compound & space group & method & theoretical density [g/cm3] & formation energy ΔEcp relative to the most competing phases [meV per atom] & cohesive energy of the solid [eV/atom] \\
\hline
Th2As2O & P21/c & DFT (r2SCAN) & 9.00 & 115 & 6.32 \\
ScHO & F-43m & r2SCAN+rVV10 & 3.54 & 24 & 5.56 \\